First-principles data

Calculations on Mg2Zn2InNS4 (space group #29) with HSE06 with spin-orbit coupling where it matters, at 300 K yield a conduction-band DOS effective mass from HSE06 of 0.40 m0.
With HSE06 with spin-orbit coupling where it matters, at 300 K, we obtain for Hg4InGa7O16 (space group C2/m) a conduction-band DOS effective mass from HSE06 of 0.21 m0.
Calculations on ordered ZnSn0.5Ge0.5N2 (space group #31) with HSE06 with spin-orbit coupling where it matters, at 300 K yield a conduction-band DOS effective mass from HSE06 of 0.17 m0.
With HSE06 with spin-orbit coupling where it matters, at 300 K, we obtain for TeO3 (space group P-31c) a conduction-band DOS effective mass from HSE06 of 0.33 m0.